Calculated properties

Q: What does r2SCAN meta-GGA give for As-doped Cu Σ5 (310)[001] symmetric tilt grain boundary (fcc) (0.81 nm² per solute atom) (remark: not checked against measurements)?
A: The solute energy at the fracture surface, left in place after cleavage, relative to substitutional solution in bulk Cu (negative = segregates) is -1.63 eV.

Q: What does LAK on r2SCAN geometries give for an H that isn't a hydroxyl's at an O vacancy holding one H (charge 0; with one electron trapped on metals) in amorphous In-Ga-Zn oxide (In:Ga:Zn = 5:1:6) (remark: not checked against measurements; a learned potential made the glass; such forms are almost never the stable ones; most sites may ionize in a larger cell; some sites aren't minima in HSE06; some sites have a separate and much higher structure than the next lower charge's)?
A: The average isotropic ¹H hyperfine coupling constant over 14 sites is 74 MHz, the lowest isotropic hyperfine constant of ¹H across 14 sites is 8.0 MHz, the A_iso(¹H) (maximum of 14 sites) is 297 MHz, the ¹H isotropic hyperfine coupling (A_iso) scatter (1σ, N = 14 sites) is 74 MHz, the A_iso, ¹H (mean, 3 sites bonded to 1 In and 1 Zn) is 60 MHz and the ¹H isotropic hyperfine interaction, mean for the 3 sites bonded to 2 Zn is 58 MHz.

Task: estimate the r2SCAN+rVV10 result for a polar o-phase (Pca21) Hf0.5Zr0.5O2 (100) film with 6 layers of metal ions and vacuum on both sides (polar axis along c, alternating Hf/Zr layers, 2 extra O per 26 Å² on each face, bound as peroxide) (remark: not checked against measurements; the bare film is only metastable).
Answer: surface peroxide formation energy E_f per extra O atom (bare slab reference, O2 reservoir, negative if favorable) 0.304 eV and IP − IP_bare (each from the bulk valence band edge and averaged over both faces) 1.17 eV

Task: estimate the r2SCAN meta-GGA result for β-Ga2O3 (C2/m) with Ta on 8.33% of the Ga sites (3.2×10²¹ cm⁻³) (periodic array of neutral dopants, site beside 6 O, at the undoped r2SCAN lattice, site symmetry m, no spin-orbit coupling) (remark: not checked against measurements; the band is ill-defined, so it's taken as rigid; dopant states pin the Fermi level, so the carrier count is an estimate).
Answer: Fermi energy EF above the conduction-band minimum (CBM) 1.567 eV

Task: estimate the HSE06 hybrid DFT result for a pair made of Si on the Al site and Ga on the Al site in alpha-Al2O3 (charge 0, spin 1/2, about C3 symmetry, nucleus: O with 4 Al at 1.86 to 2.00 Å, 3.09 Å from the atom with the most spin, mean of 3 alike) (remark: this charge is never the stable one).
Answer: ¹⁷O Fermi contact term -7.50 MHz, ¹⁷O dipolar hyperfine coupling T (A∥ = a_iso + 2T) -0.61 MHz, ¹⁷O NQCC 2.26 MHz, ηQ 0.43, net spin within the atom's Voronoi cell 0.007 electrons and s contribution to the site's PAW-sphere spin magnetisation 0.001 electrons

Q: What does RPBE//r2SCAN+rVV10 give for fluorinated bixbyite Y2O3(111) (3.1 bridging F/nm²) after adsorption of 2.1 HF/nm² (lateral cell area of 1.94 nm²)?
A: The change in vacuum level on surface modification, aligned to the potential in the slab interior is -0.65 eV.

Task: estimate the r2SCAN+rVV10 result for monoclinic P21/c Hf0.5Zr0.5O2 (001) sandwiched between O-terminated IrO2(100) electrodes under short-circuit conditions (8 cation planes thick, ordered alloy, clamped to the polar phase's lattice, twofold axis a along the polar phase's long axis, rutile IrO2 strained to fit the film, abrupt single-domain model, at the wider of its two interfaces) (remark: not checked against measurements; the film reconstructed here).
Answer: 2D density of Zr(film)···Ir(electrode) close contacts 6.3 per nm², minimum d(Zr–Ir) across the interface (film Zr, electrode Ir) 2.94 Å and mean contact distance d(Zr_film–Ir_electrode) 3.35 Å

Task: estimate the harmonic transition-state theory on RPBE//rev-vdW-DF2 result for the reaction C2H2* → CHC* + H* on Rh(100).
Answer: log10 kf(200 °C) in s⁻¹ 5.7, log10 kf(300 °C) in s⁻¹ 7.1, log10 kf(400 °C) in s⁻¹ 8.1, base-10 logarithm of the per-site reverse rate constant in s⁻¹ at 300 °C and unit coverages 6.9 and log10 of the fraction of gas-phase collisions with the surface that lead to reaction at 300 °C 0.0

Task: estimate the HSE06 hybrid DFT result for S on N's site next to a vacancy of N in wurtzite AlN (space group P63mc) (charge -1, spin 1/2, about C1 symmetry, nucleus: Al with 3 N at 1.93 to 1.95 Å, 2.91 Å from the atom with the most spin) (remark: the isotropic part lacks core polarization).
Answer: isotropic hyperfine parameter a for ²⁷Al 190 MHz and b(²⁷Al) = (A∥ − A_iso)/2 14.6 MHz

Task: estimate the rev-vdW-DF2 result for the reaction Mo(N(CH3)2)4(g) + 5 NH3(g) → MoN(s) + 8 HCN(g) + 31/2 H2(g) (remark: this method missed its lab check, putting depositions too far uphill).
Answer: ZPE-uncorrected reaction energy (electronic energies only) 16.18 eV, ΔrG at 200 °C, pi = 1 bar for every gas 1.53 eV, ΔrG at 300 °C, pi = 1 bar for every gas -0.77 eV and ΔrG at 400 °C, pi = 1 bar for every gas -3.10 eV

Task: estimate the result of a mean-field microkinetic model on optB88-vdW//rev-vdW-DF2 (worse than guessing on published processes) for thermal ALD of RuSi on Ru/Si-terminated CsCl-type RuSi(110) from Ru(Me-amd)2(CO)2, then SiH4 (doses: 10 Pa for 2 s then 100 Pa for 10 s, with 5 s purges, Me-amd: N,N'-dimethylacetamidinate) (remark: this model missed its lab check; growth from the precursor alone may be false; the model has no sink for the precursor's carbon, so any that stays limits growth; saturation is unsure, as dense layers rebuild the surface; no growth of RuSi, with solid Si3N4 favoured; that may be false, as this functional puts deposition too far uphill; not yet steady).
Answer: net growth per cycle (GPC) of Ru at 200 °C 0.011 atoms/nm² and net growth per cycle (GPC) of Si at 200 °C 0.017 atoms/nm²

Task: estimate the B2GP-PLYP-D3(BJ)//ωB97X-D3(BJ) result for gaseous Zr(NMe2)3(SMe) (name: tris(dimethylamido)(methanethiolato)zirconium) (remark: not checked against measurements).
Answer: IP_vert 7.81 eV, IE_ad 7.08 eV, adiabatic electron affinity -0.15 eV and vertical detachment energy of the anion 0.32 eV

Task: estimate the HSE06 ΔSCF on r2SCAN geometries result for Ba on Hf's site next to S on O's site in monoclinic HfO2 (space group P21/c) (charge 0, on the O site with 3 Hf at 2.04 to 2.14 Å, atom: Ba with 6 O at 2.34 to 2.64 Å and 1 S at 2.74 Å, part of the defect) (remark: such values missed their lab check, which had only other elements).
Answer: Ba 3d binding energy minus that of barium substituting for hafnium in charge state -2 1.09 eV

Q: What does HSE06 on r2SCAN geometries give for an O atom (bonded to 4 In; 3.37 Å from the defect) at an O vacancy with one H 2.6 Å away (charge -1; as H on metal; the missing O was bonded to 2 In and 1 Ga; the metals nearest to the vacant site are In at 1.4 Å, In at 1.9 Å, Ga at 2.2 Å, In at 3.4 Å and In at 3.4 Å) in amorphous ternary oxide containing indium and gallium in a mole ratio of 2 to 1 (remark: such values missed their lab check; a learned potential made the glass; metals trap two of the electrons, and in HSE06 such forms are almost never as stable as charge +1)?
A: The C_Q(¹⁷O) is 2.21 MHz.

Q: What does r2SCAN molecular dynamics give for the recoil ejection of Mo from the surface of monolayer of MoS2, then modified (S replaced by F: 1.4 per nm²) (kick along the outward normal to the Mo atom, which has 5 Mo-S and 1 Mo-F bonds to the surface and lies 1.58 Å below the highest atom, 1.40 nm² cell at 0 K, one trajectory after a recoil of 17.59 eV)?
A: The kinetic energy of Mo along the surface normal at t = 95.71 fs is 3.46 eV, the kinetic energy of Mo along the surface normal at t = 115.32 fs is 2.15 eV, the kinetic energy of Mo along the surface normal at t = 144.74 fs is 1.27 eV, the kinetic energy of Mo along the surface normal at t = 180.7 fs is 0.68 eV and the kinetic energy of Mo along the surface normal at t = 226.47 fs is 0.46 eV.

Q: What does PBEsol ΔSCF on r2SCAN+rVV10 geometries give for a C atom (in C8H27HfN4; bonded to 3 H and N; one of 8 alike) of reacted Hf(NMe2)4 (turned into C8H27HfN4 (with H3 from the slab, on O)) on O/TiN(111) (1 ML in bulk-continuation N sites, 1/3 of the O present as OH) (adsorbed at a surface density of 0.62 × 10¹⁴ per cm²) (remark: its lab check passed, but had no case like this; an idealized termination; other products may be lower; the hole is probably overscreened in this small cell)?
A: The C 1s BE (vs. EF, one-point calibration to experiment) is 287.14 eV.

Q: What does r2SCAN+rVV10 on rev-vdW-DF2 geometries give for an ordered monolayer of the alcohol C4H10O (R-OH → RO* + H*, R = butyl, H* on a surface anion) on clean wurtzite ZnO(10-10) (grafting density 2.98 molecules/nm², 1 per simulation cell) (remark: not checked against measurements)?
A: The monolayer formation energy per molecule from the uncoated substrate and the vapor (negative values favorable) is -1.77 eV.

Q: What does r2SCAN+rVV10 give for the band of the Hf-N stretch of NH bonded to Hf and N (mixed with the motion of the slab's own bonds; one mode per cell) at the reacting site after the step O-HfCl3* + Me2NNH2 → O-HfCl2(NHNMe2)* + HCl (earlier: HfCl4 binds at O-H and loses Cl as HCl) on alpha-cristobalite SiO2 (101) surface carrying 4.9 × 10¹⁴ single silanols/cm² (lateral cell size 1.6 nm²) (remark: the product may have lower forms)?
A: The ⟨d⟩ of the stretching bonds is 1.995 Å and the Cartesian interatomic force constant along the bond is 22.0 eV/Å².

Task: estimate the r2SCAN molecular dynamics result for one impact of a neutral 50 eV Ar atom on Si(100)-(2×1), with one F on each dimer atom (incident at 75° from the normal, on a line that passes 0.63 Å from F 1.5 Å above the top and 1.83 Å from F 1.5 Å above the top, slab at 0 K) (remark: not checked against measurements; one trajectory, not a mean).
Answer: lateral kinetic energy of the SiF ejected from the front (as it comes clear) 0.70 eV

Q: What does transition-state theory on r2SCAN+rVV10 give for the reaction NMe2* + H* → HNMe2 (ligand's removal by adsorbed hydrogen; following HNMe2 → NMe2* + H*) on clean Co(0001) (0.84 nm² slab cell) (remark: not checked against measurements)?
A: The log10 of the rate constant in s⁻¹ at 100 °C is -3.5, the log10 of the rate constant in s⁻¹ at 200 °C is 0.0, the log10 of the rate constant in s⁻¹ at 300 °C is 2.4 and the log10 of the rate constant in s⁻¹ at 400 °C is 4.0.

Task: estimate the optB88-vdW on rev-vdW-DF2 geometries result for an ordered monolayer of the thiol C11H22S (R-SH → RS* + H*, R = undec-10-enyl, H* on a surface anion) on bare rutile TiO2(110) (grafting density 5.23 molecules/nm², 2 per simulation cell) (remark: not checked against measurements; sensitive to the slab's thickness; not every molecule is bonded to the surface; protons moved, so the layer isn't quite the equation's product).
Answer: monolayer formation energy per molecule from the uncoated substrate and the vapor (negative values favorable) -1.85 eV

Task: estimate the harmonic transition-state theory on RPBE//rev-vdW-DF2 result for the reaction Ir(MeCp)(chd)* → Ir(chd)* + (MeCp)* on Ir(111) precovered with 5.6 NH per nm² (1.61 nm² cell, chd: 1,3-cyclohexadiene) (remark: the layer has a lower arrangement that the search missed; the search may have missed a lower arrangement of the layer; DFT didn't follow the whole path; may be too fast, as any rise to the separated fragments isn't counted; the reactant is unbound in this method, so this means little).
Answer: log10 kf(200 °C) in s⁻¹ -9.4, log10 kf(300 °C) in s⁻¹ -5.3 and log10 kf(400 °C) in s⁻¹ -2.5

Task: estimate the GGA-PBEsol result for the Mg_3 cluster on Ru(0001) with a 1/4 ML (2×2) O overlayer in hcp hollow sites (lowest-energy structure found, unreacted with the surface) (remark: the same calculation in r2SCAN+rVV10 missed its lab check; rests on an intact structure that is metastable against reacting with the surface).
Answer: energy gain per atom on clustering of isolated adatoms (positive if clustering is favorable) -0.04 eV, ΔE for detaching one adatom to infinite separation on the surface -0.16 eV, per-atom energy with the bulk metal as zero -0.61 eV and Eb/n relative to isolated gas-phase atoms (positive = bound) 2.32 eV

Q: What does HISS give for a Si dangling bond (backed by three O) with added Cl near the interface of SiO2 on Si0.5Ge0.5(001) strained to Si (a-SiO2 side of interface 2, d = 3.2 Å) (remark: one site in one model; the site was built around H, so may be tight; a lower structure may be missing; not checked against measurements)?
A: The passivation energy ΔE_pass w.r.t. molecular Cl2 at EF − E_VBM = Eg/2 in Si0.5Ge0.5 (< 0 if exothermic) is -3.75 eV and the passivation ΔE (exothermic negative) for reaction with HCl giving off 1/2 H2, Fermi level at gap center of Si0.5Ge0.5 is -2.73 eV.

Q: What does r2SCAN meta-GGA give for an O atom (bonded to 2 In and 2 Zn; 2.74 Å from the defect) at an O vacancy holding two H (charge +2; as one H on metal and a hydroxyl; the missing O was bonded to 2 In and 2 Zn; nearest metals In at 2.1 Å, Zn at 2.1 Å, Zn at 2.4 Å, In at 2.8 Å and Zn at 3.0 Å) in amorphous ternary oxide containing indium and zinc in a mole ratio of 1 to 2 (remark: not checked against measurements; a learned potential made the glass; without the cell's charged background, about 0.2 eV higher per unit of positive charge; with the core hole its sign may differ)?
A: The O 1s binding energy shift in the initial-state approximation, relative to the O mean in the pristine film is 0.10 eV and the O 1s binding energy shift without final-state effects, relative to the same atom in the absence of the defect is 0.21 eV.

Task: estimate the r2SCAN meta-GGA result for the metal atom (of those within 4 Å) whose 1s level changes most at an O vacancy (charge +2) in amorphous ternary oxide containing indium and gallium in a mole ratio of 3 to 1 (remark: such values missed their lab check, which had only other elements; a learned potential made the glass; some sites aren't minima in HSE06; some sites include a lasting rearrangement of the glass).
Answer: ¹¹⁵In C_Q magnitude (mean of 27 In sites) 254 MHz, ¹¹⁵In nuclear quadrupole coupling constant C_Q (absolute value, minimum over 27 indium sites) 92 MHz, ¹¹⁵In C_Q magnitude (max. of 27 In sites) 458 MHz, 1σ variation over 27 In sites in the unsigned ¹¹⁵In NMR quadrupolar coupling C_Q 87 MHz, mean absolute ¹¹⁵In NQCC (C_Q) for the 6 sites with 4 O in the first coordination shell 305 MHz and mean absolute ¹¹⁵In NQCC (C_Q) for the 16 sites with 5 O in the first coordination shell 256 MHz

Task: estimate the r2SCAN+rVV10 result for a 3-atom Mg nanocluster on the (0001) face of 4H-SiC, with one hydrogen atom bound to each outermost silicon atom (lowest-energy structure found, unreacted with the surface) (remark: this method missed its lab check).
Answer: energy gain per atom on clustering of isolated adatoms (positive if clustering is favorable) 0.24 eV, ΔE for detaching one adatom to infinite separation on the surface 0.55 eV, per-atom energy with the bulk metal as zero 1.48 eV and Eb/n relative to isolated gas-phase atoms (positive = bound) 0.34 eV

Q: What does DD-PBE0 on HSE06 geometries give for Ru on Zr's site in monoclinic ZrO2 (space group P21/c) (charge -3, spin 1/2, about C1 symmetry, nucleus: Zr with 7 O at 1.98 to 2.30 Å, 3.65 Å from the atom with the most spin) (remark: hardly checked against measurements for such a metal; this charge is never the stable one; the isotropic part is numerically unsure by about 3 MHz; the isotropic part lacks core polarization)?
A: The a_iso(⁹¹Zr) is 2.69 MHz.

Task: estimate the r2SCAN meta-GGA result for Mo(Ir) Σ3 (111)/[1-10] symmetric tilt grain boundary, bcc Mo host with Ir at the boundary (on the Mo site under the strongest compression, 1 solute/0.69 nm²) (remark: this method missed its lab check).
Answer: segregation energy relative to a substitutional site in bulk Mo (negative = favorable segregation) -1.47 eV

Task: estimate the ωB97M-V/SMD//B3LYP-D4 result for the solution-phase reaction Si(OH)2(OSiH3)(CH2NH2) + H2O → Si(OH)3(CH2NH2) + SiH3(OH) (solvent: water) (1 M undissociated species in pure water, implicit solvent only) (remark: checked against only a few measurements).
Answer: change in Gibbs energy on reaction at 25 °C 6.6 kJ/mol and Eel(products) − Eel(reactants) 21.1 kJ/mol

Task: estimate the HSE06 on r2SCAN geometries result for an In atom (neighbours O at 2.07, 2.08, 2.08, 2.16 and 2.17 Å; nearest metal Ga at 3.05 Å; 2.6 Å from the defect) at an O vacancy holding one H (charge 0; as H on metal; the missing O was bonded to 3 In and 1 Zn; nearest metals Zn at 1.8 Å, In at 2.2 Å, In at 2.4 Å, In at 2.6 Å and Zn at 3.0 Å) in glassy InGaZnO4 (remark: not checked against measurements; a learned potential made the glass; it may ionize in a larger cell; this method's Ga and In couplings were 30 to 70% too small in two measured radicals; the isotropic part lacks core polarization; this form is never the stable one in HSE06).
Answer: ¹¹⁵In Fermi contact hyperfine coupling 165 MHz, principal value of A(¹¹⁵In) with the smallest magnitude 161 MHz, ¹¹⁵In hyperfine coupling tensor principal component (intermediate in magnitude) 161 MHz and largest-magnitude principal value of the ¹¹⁵In hyperfine tensor 172 MHz

Q: What does optB88-vdW//rev-vdW-DF2 give for the reaction Ti(CH3)* + H* → Ti* + CH4* on Si/Ti-terminated Ti5Si3(0001) (remark: the same calculation in rev-vdW-DF2 missed its lab check; the program warned about an electronic state; the saddle is only one stage's, and another may be higher; DFT didn't follow the whole path)?
A: The ΔE‡ from the separately adsorbed reactants is 1.68 eV.